Simulation summary

- Zr3Ti3Ir2 (space group R32): vdW-DF3-opt2 density of states within about 0.4 eV of the Fermi level 1.238 states/eV per atom
- ScZn2Ge (space group P4/mmm), point defect H_i×, 32-atom host supercell, chemical potentials taken from the elemental phases: DFT-PBEsol (remark: doubtful) formation energy 0.18 eV
- BaMgAsH (space group P4/nmm), point defect Vac_As×, supercell size: 32 atoms: DFT (r2SCAN) mean outward shift of the defect site's first shell of neighbours -0.045 Å, largest shift of a host atom 0.063 Å
- Al4PAs2Sb (space group I-42m): hybrid DFT (HSE06) volume 23.7 Å³/atom
- AuCu4Si (space group C2/m), point defect Si_Au×, supercell size: 24 atoms: DFT (r2SCAN) density of states within about 0.4 eV of the Fermi level 0.298 states/eV per atom
- CaCoSi (100) (space group P4/nmm), slab thickness = 9.7 Å: DFT-PBEsol work function 3.35 eV
- V2MoFe (space group Fm-3m): vdW-DF2 density of states within about 0.4 eV of the Fermi level 0.846 states/eV per atom
- SrLa3Au4 (space group P4/mmm), point defect Vac_La× (site 1 of 3), 32-atom host supercell, chemical potentials taken from the elemental phases: PET-OMat-S (machine-learned potential) formation energy 1.43 eV